Calculated properties

| crystal | symmetry | case | functional | remark | result |
|---|---|---|---|---|---|
| MgVGaO₄ | Imma, #74 | neutral O self-interstitial, 28-site supercell | r2SCAN+D3(BJ) | - | density of states within about 0.4 eV of the Fermi level 0.109 states/eV per atom; spin polarisation near the Fermi level 99.13 %; net spin moment of the cell 6 μB; largest spin moment on one atom 1.642 μB |
| Nb₂Mn₃Ge | P6₃/mmc, #194 | - | PBEsol | - | density of states within about 0.4 eV of the Fermi level 1.070 states/eV per atom; spin polarisation near the Fermi level 46.09 %; largest spin moment on one atom 1.043 μB |
| ZrCo₂Zn | Fm3̄m, #225 | neutral Co on the Zr site, 32-site supercell | r²SCAN | - | density of states within about 0.4 eV of the Fermi level 0.541 states/eV per atom; spin polarisation near the Fermi level 9.09 %; largest spin moment on one atom 2.123 μB |
| Heusler TiPd₂Al | Fm3̄m, #225 | Ti-site Mo, 1/8 substitution | PBEsol | - | density of states within about 0.4 eV of the Fermi level 0.770 states/eV per atom |
| SrMg2In9 | P4/mmm | - | r²SCAN | doubtful | density of states within about 0.4 eV of the Fermi level 0.395 states/eV per atom |
| Sc2Ge3Te6 | Cm | Se substituting for Te (site 3 of 6), 1 in 18 | LDA | - | density of states within about 0.4 eV of the Fermi level 0.223 states/eV per atom |
| B11 TiAu | P4/nmm, #129 | Au-site Bi, x_Bi = 6.25% | HSE06 | - | density of states within about 0.4 eV of the Fermi level 0.341 states/eV per atom |
| BaPd₄B | Pnma, #62 | Pd-site Ag (11-fold site), 1/16 substitution | HSE03 | - | density of states within about 0.4 eV of the Fermi level 0.255 states/eV per atom |
| La₄AgGa | P4/mcc, #124 | La-site Ba, 1/16 substitution | r²SCAN | - | density of states within about 0.4 eV of the Fermi level 1.170 states/eV per atom |
| Zr2Pt3PdSi4 | P-4m2 | neutral Pd interstitial, 40-atom cell | r²SCAN | - | density of states within about 0.4 eV of the Fermi level 0.385 states/eV per atom |
| Pt2S3 | R-3m | neutral S vacancy (site 2 of 3), 30-atom cell | HSE06+D3(BJ) | - | density of states within about 0.4 eV of the Fermi level 0.218 states/eV per atom |
| MoFe₃Ir₁₂ | P4/mmm, #123 | Ir-site Ni (site 4 of 5), x_Ni = 4.17% | PBEsol | not the ground state | density of states within about 0.4 eV of the Fermi level 1.087 states/eV per atom; spin polarisation near the Fermi level 9.88 %; net spin moment of the cell 18.38 μB; largest spin moment on one atom 2.696 μB |
| MoCr₄Pt | F4̄3m, #216 | neutral H interstitial, 24-site supercell | AM05 | - | density of states within about 0.4 eV of the Fermi level 0.897 states/eV per atom |
| ordered Hf₁.₅Zr₀.₅Rh | P4mm, #99 | Zr-site Nb, 1/4 substitution | r2SCAN+SOC | - | density of states within about 0.4 eV of the Fermi level 0.678 states/eV per atom |
| CaAu₁₀Ag₂ | P1̄, #2 | neutral vacant Ag site, 26-site supercell | HSE06 | - | density of states within about 0.4 eV of the Fermi level 0.216 states/eV per atom |
| Hf₅Co₂Pt | Fmmm, #69 | Pt-site Ag, 1/4 substitution | BEEF-vdW | - | density of states within about 0.4 eV of the Fermi level 0.989 states/eV per atom |
| HfNi₂As₂ | P3̄m1, #164 | - | HSE06 | - | density of states within about 0.4 eV of the Fermi level 0.385 states/eV per atom |
| FeCo₂Ni₄ | Cm, #8 | - | PBEsol | - | density of states within about 0.4 eV of the Fermi level 1.164 states/eV per atom; spin polarisation near the Fermi level -56.75 %; largest spin moment on one atom 2.425 μB |
| MnRh4NiGa2 | P4/mmm | - | BEEF-vdW | - | density of states within about 0.4 eV of the Fermi level 0.732 states/eV per atom; spin polarisation near the Fermi level -3.73 %; largest spin moment on one atom 3.536 μB |
| MgYCu4 | F-43m | neutral Cu-on-Y antisite, 24-atom cell | r²SCAN | - | density of states within about 0.4 eV of the Fermi level 0.454 states/eV per atom |
| full-Heusler MnCo₂Al | - | Co-site Cu, x_Cu = 25% | r²SCAN | - | density of states within about 0.4 eV of the Fermi level 0.346 states/eV per atom; spin polarisation near the Fermi level 31.24 %; net spin moment of the cell 9.982 μB; largest spin moment on one atom 3.338 μB |
| Hf₃Co₄Si₄ | Immm, #71 | neutral Si on the Co site, 33-site supercell | HSE06 | - | density of states within about 0.4 eV of the Fermi level 0.320 states/eV per atom |
| MgSc4C2S | P-6m2 | neutral S vacancy, 32-atom cell | PBEsol | - | density of states within about 0.4 eV of the Fermi level 0.619 states/eV per atom |
| SrRu₂Ge₂ | I4/mmm, #139 | - | HSE06 | - | density of states within about 0.4 eV of the Fermi level 0.218 states/eV per atom |
| CaC₆ | P6₃/mmc, #194 | C-site B, x_B = 2.08% | r2SCAN+D4 | - | density of states within about 0.4 eV of the Fermi level 0.185 states/eV per atom |
| Sc₂AsSe | P6₃/mmc, #194 | Sc-site Bi, x_Bi = 6.25% | mBEEF | - | density of states within about 0.4 eV of the Fermi level 0.438 states/eV per atom |
| Mg₂B | P3̄m1, #164 | - | HSE06 | - | density of states within about 0.4 eV of the Fermi level 0.253 states/eV per atom |
| Pd2AsTe | P21/c | Sb substituting for As, 1 in 8 | r2SCAN+SOC | - | density of states within about 0.4 eV of the Fermi level 0.448 states/eV per atom |
| orthorhombic Cu2GeSe3 | Imm2 | Al substituting for Ge, 1 in 5 | vdW-DF-cx | - | density of states within about 0.4 eV of the Fermi level 0.255 states/eV per atom |
| TiMo₅IrAg | Pmm2, #25 | Ag-site Cd, 1/4 substitution | LDA | - | density of states within about 0.4 eV of the Fermi level 1.003 states/eV per atom |
| Ir₃Rh₅ | Pmm2, #25 | - | BLYP | - | density of states within about 0.4 eV of the Fermi level 1.204 states/eV per atom |
| Mg₇TiH₁₆ | Fm3̄m, #225 | neutral Mg self-interstitial, 24-site supercell | TPSS | - | density of states within about 0.4 eV of the Fermi level 0.089 states/eV per atom; net spin moment of the cell 0.167 μB; largest spin moment on one atom 0.154 μB |